{"compound": "bare (110)-oriented tantalum surface", "system": "surface Ta atom (bonded to 10 Ta, and to C of the adsorbate; level with the adsorbate-free surface's top heavy atom) beside reacted Pt(MeCp)Me3 (split into C8H13Pt (on Ta) and CH3 (on Ta)), adsorption density 0.81 nm⁻²", "method": "r²SCAN ΔSCF on r²SCAN+rVV10 geometries", "remark": "its lab check passed, but had no case like this; other products may be lower", "Ta 4f7/2 binding energy (referenced to the Fermi level, calibrated to one measured line) [eV]": 21.88, "XPS chemical shift of Ta 4f7/2 from the substrate component [eV]": 0.31, "Ta 4f7/2 core-level shift excluding final-state screening, relative to the same line of the substrate [eV]": 0.39, "relaxation contribution to the Ta 4f7/2 chemical shift with respect to the substrate peak [eV]": -0.08}